| compound | system | method | remark | result |
|---|---|---|---|---|
| aqueous cleavage of the Si-O bond of Si(OSiH3)2(CH3)-OSiH3 (a cluster model of a low-k organosilicate) by NH2OH (by its O) | 3 further explicit waters, etchant at 1 mol/L, associative path | r²SCAN-D4/SMD//B3LYP-D4 | this method missed its lab check | Gibbs energy of the reactant complex relative to the separated reactants (25 °C) 27.6 kJ/mol; Gibbs energy of the first transition state relative to the separated reactants (Si-O forms, 25 °C) 50.6 kJ/mol; Gibbs energy of the intermediate relative to the separated reactants (adduct, 25 °C) 48.1 kJ/mol; Gibbs energy of the second transition state relative to the separated reactants (Si-O breaks and H transfer, 25 °C) 87.9 kJ/mol; Gibbs energy of the product complex relative to the separated reactants (25 °C) 48.2 kJ/mol |
| aqueous oxidation of the Si-Si bond of Si(OH)3-SiH3 (a cluster model of silicon) by H2O2 with F⁻ | 3 further explicit waters, etchant at 1 mol/L, its parts already together, multistep oxidation | ωB97M-V/SMD//B3LYP-D4 | this method missed its lab check | Gibbs energy of the reactant complex relative to the separated reactants (25 °C) 5.5 kJ/mol; Gibbs energy of the first transition state relative to the separated reactants (Si-O forms and 2 H transfers, 25 °C) 59.8 kJ/mol; Gibbs energy of the intermediate relative to the separated reactants (adduct, 25 °C) 50.7 kJ/mol; Gibbs energy of the second transition state relative to the separated reactants (Si-O forms, Si-Si breaks, O-O breaks and H transfer, 25 °C) 78.2 kJ/mol; Gibbs energy of the product complex relative to the separated reactants (25 °C) -545.0 kJ/mol |
| aqueous cleavage of the Si-O bond of Si(OSi(OH)3)(OH)2-OSi(OH)3 (a cluster model of SiO2) by HF2⁻ | 3 further explicit waters, etchant at 1 mol/L, associative path | LC-ωPBE-D3(BJ)/SMD//B3LYP-D4 | this method missed its lab check | Gibbs energy of the reactant complex relative to the separated reactants (25 °C) -9.3 kJ/mol; Gibbs energy of the first transition state relative to the separated reactants (Si-F forms and H transfer, 25 °C) 36.6 kJ/mol; Gibbs energy of the first intermediate relative to the separated reactants (adduct, 25 °C) 24.0 kJ/mol; Gibbs energy of the second intermediate relative to the separated reactants (adduct, 25 °C) 28.3 kJ/mol; Gibbs energy of the third transition state relative to the separated reactants (Si-O breaks, 25 °C) 36.2 kJ/mol; Gibbs energy of the product complex relative to the separated reactants (25 °C) 0.3 kJ/mol |
| aqueous oxidation of the Si-H bond of Si(SiH3)(PH2)(OH)-H (a cluster model of silicon with phosphorus) by HO2⁻ | 3 further explicit waters, etchant at 1 mol/L, multistep oxidation | ωB97M-V/SMD//B3LYP-D4 | this method missed its lab check | Gibbs energy of the reactant complex relative to the separated reactants (25 °C) -7.9 kJ/mol; Gibbs energy of the first transition state relative to the separated reactants (Si-O forms, 25 °C) 14.6 kJ/mol; Gibbs energy of the intermediate relative to the separated reactants (adduct, 25 °C) -5.1 kJ/mol; Gibbs energy of the product complex relative to the separated reactants (25 °C) -455.2 kJ/mol |
| oxidation of the Si–Ge bond in Si(OSiH3)(GeH3)2-GeH3 (a cluster model of native-oxide-covered SiGe) by aqueous peracetic acid | 3 further explicit waters, etchant at 1 mol/L, one-step oxidation | LC-ωPBE-D3(BJ)/SMD//B3LYP-D4 | this method missed its lab check | Gibbs energy of the reactant complex relative to the separated reactants (25 °C) 21.7 kJ/mol; Gibbs energy of the transition state relative to the separated reactants (Si-O forms, Ge-O forms, Si-Ge breaks, O-O breaks and H transfer, 25 °C) 117.8 kJ/mol; Gibbs energy of the product complex relative to the separated reactants (25 °C) -426.2 kJ/mol |
| the aqueous cleavage of the Si-F bond of SiH3-F by acid hydrolysis with H3O⁺ | 3 further explicit waters, etchant at 1 mol/L, associative path | r²SCAN-D4/SMD//B3LYP-D4 | this method missed its lab check; probably too high, as the hydronium must stay beside the bond | Gibbs energy of the reactant complex relative to the separated reactants (25 °C) 30.8 kJ/mol; Gibbs energy of the intermediate relative to the separated reactants (adduct, 25 °C) 46.3 kJ/mol; Gibbs energy of the second transition state relative to the separated reactants (Si-F breaks and H transfer, 25 °C) 69.7 kJ/mol; Gibbs energy of the product complex relative to the separated reactants (25 °C) 50.5 kJ/mol |
| In–O bond cleavage in In(OH)2(H2O)-OIn(OH)2(H2O) (a cluster model of In2O3) by H2SO4 in aqueous solution | 3 further explicit waters, etchant at 1 mol/L, its parts already together, a path on which the metal first binds the new group | PBE0-D3(BJ)/SMD//B3LYP-D4 | this method missed its lab check; includes the metal's uptake of water; the metal may hold too few waters; forms with a further bridge, which can be much lower, were left out | Gibbs energy of the reactant complex relative to the separated reactants (25 °C) -119.0 kJ/mol; Gibbs energy of the first transition state relative to the separated reactants (In-O forms, 25 °C) -104.2 kJ/mol; Gibbs energy of the first intermediate relative to the separated reactants (with the bond whole and a new group other than water on the metal, 25 °C) -140.6 kJ/mol; Gibbs energy of the second transition state relative to the separated reactants (2 H transfers, 25 °C) -104.5 kJ/mol; Gibbs energy of the second intermediate relative to the separated reactants (with the bond whole and a new group other than water on the metal, 25 °C) -105.9 kJ/mol; Gibbs energy of the third transition state relative to the separated reactants (In-O breaks, 25 °C) -91.0 kJ/mol |
| aqueous acid attack by H3O⁺ on cluster-modeled Sc2O3 (ScF2(H2O)-OSc(OH)2(H2O)) with hydrolytic Sc-O bond rupture | 3 further explicit waters, etchant at 1 mol/L, hydrolysis | ωB97M-V/SMD//B3LYP-D4 | this method missed its lab check; includes the metal's uptake of water; the metal may hold too few waters; forms with a further bridge, which can be much lower, were left out | Gibbs energy of the reactant complex relative to the separated reactants (25 °C) -110.7 kJ/mol; Gibbs energy of the transition state relative to the separated reactants (Sc-O breaks, 25 °C) -53.2 kJ/mol; Gibbs energy of the product complex relative to the separated reactants (25 °C) -98.8 kJ/mol |
| wet-etch step in which HF2⁻(aq) cleaves the Zn-O bond of Zn(OH)(H2O)2-OGa(OH)2(H2O) (a cluster standing in for IGZO, ITO or another oxide of In, Ga, Zn or Sn) | 3 further explicit waters, etchant at 1 mol/L, a path on which the metal first binds the new group | ωB97M-V/SMD//B3LYP-D4 | this method missed its lab check; includes the metal's uptake of water; the metal may hold too few waters; forms with a further bridge, which can be much lower, were left out | Gibbs energy of the reactant complex relative to the separated reactants (25 °C) -9.6 kJ/mol; Gibbs energy of the first transition state relative to the separated reactants (Zn-F forms, 25 °C) 1.4 kJ/mol; Gibbs energy of the first intermediate relative to the separated reactants (with the bond whole and a new group other than water on the metal, 25 °C) -18.1 kJ/mol; Gibbs energy of the second transition state relative to the separated reactants (Zn-F forms, 25 °C) -4.6 kJ/mol; Gibbs energy of the second intermediate relative to the separated reactants (with the bond whole and a new group other than water on the metal, 25 °C) -18.8 kJ/mol; Gibbs energy of the third transition state relative to the separated reactants (Zn-O breaks, 25 °C) -7.6 kJ/mol |
| aq. HO2⁻ oxidation of SiHF2-SiH3 (Si-Si bond, Si cluster model) | 3 further explicit waters, etchant at 1 mol/L, multistep oxidation | r²SCAN-D4/SMD//B3LYP-D4 | this method missed its lab check | Gibbs energy of the reactant complex relative to the separated reactants (25 °C) 18.5 kJ/mol; Gibbs energy of the first intermediate relative to the separated reactants (adduct, 25 °C) 3.1 kJ/mol; Gibbs energy of the second transition state relative to the separated reactants (Si-O forms and Si-O breaks, 25 °C) 22.2 kJ/mol; Gibbs energy of the second intermediate relative to the separated reactants (with the bond whole, 25 °C) 5.6 kJ/mol; Gibbs energy of the third intermediate relative to the separated reactants (adduct, 25 °C) -52.9 kJ/mol; Gibbs energy of the fourth transition state relative to the separated reactants (Si-O forms, Si-Si breaks and O-O breaks, 25 °C) -49.1 kJ/mol |
| hydrolytic cleavage by H3O⁺(aq) of the Si–O bond in Si(OSiH3)2(NH2)-OSiH3 (a molecular model of SiO_xN_y) | 3 further explicit waters, etchant at 1 mol/L, associative path | PBE0-D3(BJ)/SMD//B3LYP-D4 | this method missed its lab check | Gibbs energy of the reactant complex relative to the separated reactants (25 °C) 1.2 kJ/mol; Gibbs energy of the first transition state relative to the separated reactants (Si-O forms, 25 °C) 22.0 kJ/mol; Gibbs energy of the first intermediate relative to the separated reactants (adduct, 25 °C) 5.9 kJ/mol; Gibbs energy of the second transition state relative to the separated reactants (H transfer, 25 °C) 11.9 kJ/mol; Gibbs energy of the second intermediate relative to the separated reactants (adduct, 25 °C) 8.2 kJ/mol; Gibbs energy of the third intermediate relative to the separated reactants (adduct, 25 °C) 17.0 kJ/mol |
| aqueous cleavage of the Ge-O bond of Ge(OH)3-OSiH3 (a cluster model of SiGe's oxide) by acetic acid | 3 further explicit waters, etchant at 1 mol/L, associative path | LC-ωPBE-D3(BJ)/SMD//B3LYP-D4 | this method missed its lab check | Gibbs energy of the reactant complex relative to the separated reactants (25 °C) 23.2 kJ/mol; Gibbs energy of the first intermediate relative to the separated reactants (adduct, 25 °C) 40.8 kJ/mol; Gibbs energy of the second transition state relative to the separated reactants (H transfer, 25 °C) 54.5 kJ/mol; Gibbs energy of the second intermediate relative to the separated reactants (adduct, 25 °C) 53.6 kJ/mol; Gibbs energy of the third transition state relative to the separated reactants (Ge-O breaks, 25 °C) 55.6 kJ/mol; Gibbs energy of the product complex relative to the separated reactants (25 °C) 37.3 kJ/mol |